First-principles data

At the r2SCAN meta-GGA level, the (0001) facet of Ta₃Au₂C₂ (R-3m) shows a surface energy of 1.27 J/m².

According to r2SCAN+rVV10, K₄Bi₂Si₂O₇(CO₃)₂ (R-3m) has a formation energy of -2.08 eV per atom.

According to r2SCAN meta-GGA, tetragonal Fe₂B (I4/mcm) has a formation energy of -0.24 eV per atom. When Fe2B (I4/mcm) is measured, the formation enthalpy is -71.2 kJ/mol, or -0.246 eV/atom (tetragonal).

According to r2SCAN+U, CaMnGeO₅ (C2/c) has a net magnetic moment of 0.00 μB per atom.

At the r2SCAN+rVV10 level, Cs₃Pd₃In₅ (P-6m2) shows a net magnetic moment of 0.00 μB per atom.

At the r2SCAN meta-GGA level, SrPd₂Si₂ (I4/mmm) shows a formation energy of -0.76 eV per atom.

At the r2SCAN meta-GGA level, Co₉Se₆S₂ (Fm-3m) shows a net magnetic moment of 0.00 μB per atom.

At the HSE06+D3 level, CaIn₂P₂ (R-3m) shows a formation energy of -0.72 eV per atom.

At the r2SCAN meta-GGA level, MgB₁₆N₁₆ (R3m) shows a bulk modulus of 361 GPa.

At the r2SCAN+rVV10 level, Na8Au2Te5Cl30 (P-1) shows a computed band gap of 2.67 eV.

At the r2SCAN meta-GGA level, AgInGeS₄ (I-4) shows a bulk modulus of 34 GPa.

According to r2SCAN meta-GGA, Cu₄Ga₃IrTe₈ (P-4) has a formation energy of -0.21 eV per atom.

At the r2SCAN meta-GGA level, C in an interstitial position in Er₂₀Ru₅RhPt₅₄ (I4) shows a binding energy of one added C atom of 2.10 eV and a volume that one added C atom takes up of 3.4 Å³.

At the derived from HSE06, and from the study of doping limits (r2SCAN, against HSE06's band edges) level, Li₃Ga₆N₇ (R-3m) shows a span between the two doping limits of -0.34 eV.

At the r2SCAN+rVV10 level, the (001) surface of Sb7Te (C2/m) shows a surface energy of 0.45 J/m².

According to r2SCAN meta-GGA, TaReO₆ (P2₁) has a net magnetic moment of 0.00 μB per atom.

At the r2SCAN meta-GGA level, Y₂NiSi₃ (C222₁) shows a volume of 18.4 Å³ per atom.

According to r2SCAN+U, K₂CuV₂O₆(O₂) (P2₁) (remark: the magnetic order is undecided) has a net magnetic moment of 0.08 μB per atom.

According to r2SCAN meta-GGA, the (116) facet of V₂W₂IrPt₃ (I-4m2) has a work function of 4.78 eV.

At the r2SCAN meta-GGA level, Sc₃PdCu (P4/nmm) shows a largest atomic moment of 0.35 μB, a magnetisation of 0.03 T and a size of the spin polarisation at Fermi level of 1 %.

At the r2SCANh level, Mg₇Zn₃Ni₅O₁₅ (P1) shows a formation energy of -2.21 eV per atom.

According to r2SCAN+rVV10, K₂Zn₇Sn₂As₈ (P-4m2) has a net magnetic moment of 0.00 μB per atom.

At the r2SCAN meta-GGA level, CsRuIrSi2 (I-4m2) shows a bulk modulus of 48 GPa.

At the r2SCAN meta-GGA level, the (010) facet of ScNi (Cmcm) (NM calculation) shows a surface energy of 1.22 J/m².

According to G0W0 with spin-orbit coupling, IrSiSe (P2₁/c) has a computed band gap of 1.55 eV.

According to r2SCAN meta-GGA, KNiAlH₆ (Imma) has a volume of 9.6 Å³ per atom.

According to r2SCAN+rVV10, Fr₂HgO₂ (I4/mmm) has a shear modulus of 9 GPa and a Young's modulus of 25 GPa.

According to r2SCAN+rVV10, GdCd₇Zn₈AsTe₇Se₈ (R3m) has a volume of 28.2 Å³ per atom.

According to r2SCAN meta-GGA, the (110) facet of ScPt₂Zn (Fm-3m) has a work function of 4.25 eV.

According to r2SCAN+rVV10, Mg₂ZnBeTe₄ (Pmn2₁) has a volume of 29.2 Å³ per atom.

At the a learned potential (on structures that it relaxed and DFT didn't) level, double perovskite Ba₂InNbO₆ (ion: H, by: interstitial, directions: 3) shows a migration barrier for interstitial H in all three directions, by a learned potential of 0.56 eV.

At the r2SCAN meta-GGA level, the (0001) facet of HfTa₂C₂ (R-3m) shows a work function of 5.02 eV.